Formula  Symmetry  Theory  Lattice constant a [Å]  Lattice constant b [Å]  Lattice constant c [Å]  Density [g/cm³]  Mean distance to the nearest neighbour [Å]  Β of the conventional cell [°]
TaPt2Te6  C2/m  PBEsol  20.47  3.935  5.756  9.575  2.709  90.29